- TmCoGa (Pnma): DFT-PBE heat of formation -0.50 eV atom⁻¹